DFT results

With HSE06, we obtain for Pd on C's site in C (space group Fd-3m) (charge 0, spin 1, about C3v symmetry, nucleus: C with 4 C at 1.54 to 1.56 Å, 2.95 Å from the atom with the most spin, mean of 3 alike) an isotropic ¹³C hyperfine coupling constant of 7.64 MHz, a b(¹³C) (where A∥ = a + 2b) of -0.57 MHz, a net unpaired spin inside the atomic Voronoi polyhedron of 0.018 electrons, a s-orbital spin population in the atom's PAW sphere of 0.002 electrons and a p contribution to the site's PAW-sphere spin magnetisation of 0.011 electrons.
Calculations on an interstitial Pt atom in 4H-SiC (4H polytype, charge -1, spin 1/2, about C1 symmetry, nucleus: C with 4 Si at 1.85 to 1.89 Å, 1.85 Å from the atom with the most spin) with HSE06 yield an isotropic ¹³C hyperfine coupling constant of 27.0 MHz, a b(¹³C) (where A∥ = a + 2b) of 4.14 MHz, a net unpaired spin inside the atomic Voronoi polyhedron of 0.047 electrons, a s-orbital spin population in the atom's PAW sphere of 0.004 electrons and a p contribution to the site's PAW-sphere spin magnetisation of 0.017 electrons.